matlockite-type BaFI (space group P4/nmm) by HSE06 hybrid DFT → calculated band gap 5.06 eV
AlSiTe3 (space group P-31m) by r2SCAN meta-GGA → bulk modulus 21 GPa
Cd₃S₂Te (space group Fdd2) by G0W0 from r2SCAN → calculated excess of the least direct gap over the band gap by G0W0, before the exciton 0.00 eV
Ce₃OTl (space group Pm3̄m) by r2SCAN+rVV10 → energy of formation -1.46 eV per atom
BaMg₂ (space group P6₃/mmc) by revTPSS → density 3.12 g/cm³, states at Fermi level 0.87 per eV per atom
hexagonal GePd₂ (space group P6̄2m), Si interstitial (Siᵢ) by r2SCAN meta-GGA → change of the cell's net moment with one Si atom added 0.00 μB
ILa₄Ru₂ (space group R3̄m) by r2SCAN+rVV10 → bulk modulus 38 GPa
Ruddlesden-Popper Ba₂O₄Sn(001) surface (space group I4/mmm) by r2SCAN meta-GGA → semilocal electron affinity 0.59 eV, semilocal ionisation energy 4.02 eV
ordered SbTe₀.₅S₂.₅ (space group Cmcm) by r2SCAN+rVV10 → density 3.69 g/cm³, energy above competing phases 120 meV/atom, cohesive energy 3.01 eV/atom
Gd3SnO (space group Pnma) by r2SCAN meta-GGA → energy of formation -1.60 eV per atom
FeY (space group Cmcm) by r2SCAN meta-GGA → shear modulus 33 GPa, Young's modulus 83 GPa
Ca₇HgO₁₆(011) surface (space group P1) by r2SCAN meta-GGA → surface energy 0.65 J/m²
Ga₄HgSb₄Te(001) surface (space group Cm) by r2SCAN+rVV10 → surface energy 0.56 J/m²
wurtzite CdTe (space group P6₃mc), Si interstitial (Siᵢ) by r2SCAN, against HSE06's band edges → defect's donor level, below the conduction-band bottom 0.43 eV, defect's acceptor level, above the valence-band top 1.47 eV, defect's deepest level, from the nearer band edge 0.43 eV
CdGe₁₂Ni₇O₃₂ (space group Cm) by r2SCAN+U → volume 10.4 Å³ per atom
Ag₆MgZn₆(213̄1) surface (space group R3̄) by RPBE → adsorption energy of whole O2 in RPBE -1.04 eV